Calculated properties

An In atom (bonded to 5 O; 3.64 Å from the defect) at an O vacancy holding two H (charge +2; as one H on metal and a hydroxyl; the missing O was bonded to 3 Ga; nearest metals Ga at 1.8 Å, Ga at 2.3 Å, Ga at 2.7 Å, Ga at 3.0 Å and Ga at 3.0 Å) in amorphous InGaO_x (In/Ga = 1/2) was studied in HSE06 on r2SCAN geometries (remark: such values missed their lab check, which had only other elements; a learned potential made the glass; the sign means little, as η is near 1), where its quadrupole coupling C_Q of ¹¹⁵In equals 294 MHz. Within LAK on r2SCAN geometries, an In atom (bonded to 5 O; 3.88 Å from the defect) at an O vacancy (charge +2; the missing O was bonded to 1 In, 1 Ga and 1 Zn; nearest metals In at 2.1 Å, Ga at 2.1 Å, Zn at 2.4 Å, In at 3.2 Å and Ga at 3.3 Å) in amorphous In-Ga-Zn-O (In:Ga:Zn = 3:1:1) (remark: such values missed their lab check, which had only other elements; a learned potential made the glass; the sign means little, as η is near 1) is found to have a quadrupole coupling C_Q of ¹¹⁵In of -199 MHz. Within HSE06 on r2SCAN geometries, an In atom (bonded to 5 O; 2.00 Å from the defect) at an O vacancy (charge +2; the missing O was bonded to 3 In; nearest metals In at 2.0 Å, In at 2.0 Å, In at 2.2 Å, In at 3.4 Å and In at 3.4 Å) in amorphous InZnO_x (In/Zn = 2/1) (remark: such values missed their lab check, which had only other elements; a learned potential made the glass) is found to have a quadrupole coupling C_Q of ¹¹⁵In of -197 MHz. An In atom (bonded to 6 O at 2.10 to 2.32 Å) in amorphous InGaO_x (In/Ga = 3/1) (pristine, quenched model 8) was studied in HSE06 on r2SCAN geometries (remark: such values missed their lab check, which had only other elements; a learned potential made the glass), where its quadrupole coupling C_Q of ¹¹⁵In equals 192 MHz. Within HSE06 on r2SCAN geometries, an In atom (bonded to 5 O; 3.06 Å from the defect) at interstitial H (charge -1; as H on metal; nearest metals In at 1.7 Å, In at 2.0 Å, In at 3.1 Å, In at 3.5 Å and Ga at 3.7 Å) in amorphous In-Ga-Zn-O (In:Ga:Zn = 10:1:1) (remark: such values missed their lab check, which had only other elements; a learned potential made the glass; usually not the lowest form at this charge) is found to have a quadrupole coupling C_Q of ¹¹⁵In of 346 MHz. Within r²SCAN, an In atom (bonded to 5 O at 2.00 to 2.26 Å) in amorphous In2O3 (defect-free, quenched sample 6) (remark: such values missed their lab check, which had only other elements; a learned potential made the glass) is found to have a quadrupole coupling C_Q of ¹¹⁵In of 228 MHz and a field-gradient asymmetry η of 0.71. An In atom (bonded to 6 O; 3.85 Å from the defect) at interstitial H (charge -1; as H on metal; nearest metals Zn at 1.6 Å, Zn at 1.9 Å, In at 2.0 Å, Zn at 2.2 Å and In at 3.4 Å) in amorphous In-Ga-Zn-O (In:Ga:Zn = 5:1:6) was studied in r²SCAN (remark: such values missed their lab check, which had only other elements; a learned potential made the glass; usually not the lowest form at this charge), where its quadrupole coupling C_Q of ¹¹⁵In equals 157 MHz and its field-gradient asymmetry η equals 0.21. An In atom (bonded to 5 O; 3.75 Å from the defect) at an O vacancy holding two H (charge +2; as one H on metal and a hydroxyl; the missing O was bonded to 2 In and 1 Ga; nearest metals Ga at 1.8 Å, In at 2.3 Å, In at 2.9 Å, In at 3.7 Å and Ga at 3.7 Å) in amorphous InGaO_x (In/Ga = 1/1) was studied in HSE06 on r2SCAN geometries (remark: such values missed their lab check, which had only other elements; a learned potential made the glass), where its quadrupole coupling C_Q of ¹¹⁵In equals 148 MHz.